DFT results

Zn2Al (I4/mmm), (103) surface, slab: large / the study of adsorption in BEEF-vdW (on RPBE's structures) / BEEF-vdW error estimate for E_ads(Cl) 0.20 eV / BEEF-vdW ensemble spread in ΔE_ads(OH) 0.31 eV / Bayesian error estimate (BEEF-vdW) for the difference in chlorine and OH adsorption energies 0.21 eV